- pyrite-type IrO<sub>2</sub>, oxygen-site silicon, substitution level 1/32: r2SCAN (remark: doubtful) ΔE<sub>sub</sub> 2.45 eV
- ZnAu<sub>3</sub>Ba<sub>4</sub> [Pmm2], zinc-site gallium, substitution level 1/4: PET-OMAD-S (machine-learned potential) ΔE<sub>sub</sub> -0.37 eV
- BaSbAs<sub>2</sub> [C2/m], antimony-site bismuth, substitution level 1/8: HSE06 ΔE<sub>sub</sub> 0.28 eV
- Hg<sub>2</sub>SiS<sub>4</sub> [I-4], mercury-site aluminum (site 2 of 2), substitution level 1/10: LDA (remark: doubtful: it includes the strain energy of another functional's geometry) ΔE<sub>sub</sub> -0.89 eV
- ordered In<sub>0.25</sub>Ga<sub>0.75</sub>P<sub>0.875</sub>As<sub>0.125</sub> [R3m], gallium-site boron (site 6 of 6), substitution level 1/18: HSE06 ΔE<sub>sub</sub> 1.72 eV
- AlGa<sub>2</sub>P<sub>2</sub>As [P3m1], phosphorus-site sulfur (site 3 of 4), substitution level 1/12: SG4 ΔE<sub>sub</sub> 0.51 eV
- GdCsS<sub>2</sub> [R-3m], cesium-site rubidium, substitution level 1/7: HSE06 (remark: doubtful: it includes the strain energy of another functional's geometry) ΔE<sub>sub</sub> -0.02 eV
- GaB<sub>4</sub>P<sub>5</sub> [R3m], gallium-site tin, substitution level 1/4: PET-MAD-S 1.6 (machine-learned potential) ΔE<sub>sub</sub> 1.96 eV
- LiBC<sub>4</sub>N<sub>4</sub> [P-43m], boron-site gallium, substitution level 1/4: HSE06 (remark: doubtful: it includes the strain energy of another functional's geometry) ΔE<sub>sub</sub> 1.14 eV
- ordered In<sub>0.5</sub>Ga<sub>0.5</sub>As<sub>0.875</sub>Sb<sub>0.125</sub> [Pm], indium-site magnesium (site 4 of 4), substitution level 1/8: LDA (remark: doubtful: it includes the strain energy of another functional's geometry) ΔE<sub>sub</sub> -0.15 eV
- Ga<sub>3</sub>K [F222], gallium-site germanium (6-fold site), substitution level 1/18: PBEsol ΔE<sub>sub</sub> 0.57 eV
- Sn<sub>3</sub>Mg [I4/mmm], tin-site indium (site 2 of 2), substitution level 1/24: MACE-MPA-0 (machine-learned potential) ΔE<sub>sub</sub> -0.05 eV
- Sn<sub>2</sub>Ge<sub>9</sub>Si [P3m1], tin-site aluminum (site 1 of 2), substitution level 1/8: LDA (remark: doubtful: it includes the strain energy of another functional's geometry) ΔE<sub>sub</sub> -0.18 eV
- Rh<sub>6</sub>HfSi<sub>4</sub> [P-6m2], rhodium-site ruthenium (5-fold site), substitution level 1/18: LDA (remark: doubtful: it includes the strain energy of another functional's geometry) ΔE<sub>sub</sub> 0.62 eV
- wurtzite ZnSe [P6<sub>3</sub>mc], zinc-site tantalum, substitution level 1/24: PET-OMat-S (machine-learned potential) ΔE<sub>sub</sub> 3.23 eV
- AgBC<sub>4</sub>N<sub>4</sub> [P-43m], silver-site copper, substitution level 1/4: SevenNet-0 (machine-learned potential) ΔE<sub>sub</sub> -0.84 eV